Pd3Au2Cd (C2/m); DFT-r2SCAN; bulk modulus: 153 GPa
Mg6(NO3)(OH)7F4 (P2_1); DFT-HSE06; calculated band gap: 4.80 eV
MgSn2F6 (Pmn2_1); r2SCAN+rVV10; calculated band gap: 4.54 eV
Mo3C2 (Fddd); anisotropic Eliashberg theory in r2SCAN; superconducting temperature by anisotropic Eliashberg theory in r2SCAN: 16.1 K; vs experimental value: Mo3C2 (hexagonal, P63/mmc): superconducting temperature = 8 K
HfP2S6 (R3); r2SCAN+rVV10; net moment: 0.00 μB/atom
Lu5Zr3Co16 (P3m1); DFT-r2SCAN; volume: 14.4 Å³/atom
CsZnGaTe3 (C2/c); DFT-r2SCAN; volume: 36.4 Å³/atom
BaCu3O4 (Cmmm); Boltzmann equation in r2SCAN+U; share of the lattice thermal conductivity that is tunnelling between modes at 300 K by the Boltzmann equation in r2SCAN+U: 6.46 %; mean width of the phonons, as a share of their frequency, in r2SCAN+U at 300 K: 2.6 %
TiW6Re3 (P4/mmm); DFT-r2SCAN; shear modulus: 161 GPa; Young's modulus: 413 GPa
Li2AuSn2 (I4_1/amd); DFT-r2SCAN; density: 7.16 g/cm³; energy above competing phases: -33 meV/atom; cohesive energy: 3.07 eV/atom; states at Fermi level: 0.252 per eV per atom
Pt5Hf4SnS20 (C2/m); G0W0@r2SCAN (with r2SCAN's spin-orbit coupling added); calculated least direct gap by G0W0 with spin-orbit coupling: 2.17 eV; calculated excess of the least direct gap over the band gap by G0W0 with spin-orbit coupling: 0.13 eV
KBaYMoO6 (F-43m), temperature: 900, bands: hse06, carriers: electrons, doping: 19; AMSET without the carriers' screening of phonons (r2SCAN's bands fitted to HSE06's, with spin-orbit coupling); Seebeck coefficient with 10¹⁹ electrons per cm³ at 900 K by AMSET: -523 μV/K; peak power factor with electrons at 900 K by AMSET: 9.0 μW/(cm K²); peak power factor with electrons at 900 K by AMSET along the best axis: 9.0 μW/(cm K²); ratio of the best axis's peak power factor with electrons at 900 K by AMSET to the worst axis's at that doping: 1.0; peak figure of merit with electrons at 900 K for an assumed lattice: 0.58